Computed values

* Sc₃RhIn₂Al₃ (space group #189): r2SCAN meta-GGA per-atom electron population of the occupied Sc(3d) states 1.8, band center ε_3d − E_F of occupied Sc states -1.60 eV, per-atom electron population of the occupied Rh(4d) states 8.4, band center ε_4d − E_F of occupied Rh states -2.70 eV, per-atom electron population of the occupied In(5s) states 1.1, band center ε_5s − E_F of occupied In states -6.11 eV
* Li₃Cd₂PtO₆ (space group #12): r2SCAN meta-GGA per-atom electron population of the occupied Cd(4d) states 9.9, band center ε_4d − E_F of occupied Cd states -6.87 eV, per-atom electron population of the occupied Pt(5d) states 7.4, band center ε_5d − E_F of occupied Pt states -4.07 eV, per-atom electron population of the occupied O(2p) states 5.1, band center ε_2p − E_F of occupied O states -2.66 eV
* tetragonal CsPb₂Br₅: r²SCAN+rVV10 per-atom electron population of the occupied Cs(5p) states 6.0, DOS-weighted average of E − E_VBM over occupied Cs 5p states -6.44 eV, per-atom electron population of the occupied Pb(6s) states 2.0, DOS-weighted average of E − E_VBM over occupied Pb 6s states -6.32 eV, per-atom electron population of the occupied Pb(6p) states 1.4, per-atom electron population of the occupied Br(4p) states 5.5
* SrRu₄Ge₆ (space group #121): r2SCAN meta-GGA per-atom electron population of the occupied Ru(4d) states 7.5, band center ε_4d − E_F of occupied Ru states -2.25 eV, per-atom electron population of the occupied Ge(4s) states 1.5, band center ε_4s − E_F of occupied Ge states -8.25 eV, per-atom electron population of the occupied Ge(4p) states 2.6, band center ε_4p − E_F of occupied Ge states -2.83 eV